r2SCAN+rVV10 predicts that the reaction F* + HfCp(NMe2)3 → NMe2* + Hf(C5H5)F(NMe2)2 (HfCp(NMe2)3 = (cyclopentadienyl)tris(dimethylamido)hafnium) on TiN(111) surface with 1 ML of F at the lattice positions of the next N layer (supercell area of 0.93 nm²) (remark: a structure isn't fully relaxed; crowded by its periodic images) has a d_TS(Hf–F) of the bond formed in the reaction of 2.24 Å, a d_TS(N–Ti) of the bond formed in the reaction of 2.17 Å, a Hf–N separation at the saddle point for the bond that breaks of 3.09 Å, a smallest of the 3 scissile fluorine–titanium bond distances at the transition state of 2.16 Å, a longest fluorine–titanium distance in the transition state among the 3 such bonds broken in the reaction of 3.13 Å and a lower bound on ν_imag of the transition state of 75 cm^-1. r2SCAN+rVV10 predicts that the reaction F* + Hf(MeCp)2Me(OMe) → OMe* + Hf(MeCp)2MeF (Hf(MeCp)2Me(OMe) = methoxo(methyl)bis(methylcyclopentadienyl)hafnium) on amorphous Si3N4 with 4.3 F and 4.3 NH per nm² (1.16 nm² cell) (remark: one patch of a glass that a learned potential made; the slab has a lower form) has a d_TS(Hf–F) of the bond formed in the reaction of 2.01 Å, a d_TS(O–Si) of the bond formed in the reaction of 1.69 Å, a F–Si separation at the saddle point for the bond that breaks of 2.40 Å and a lower bound on ν_imag of the transition state of 58 cm^-1.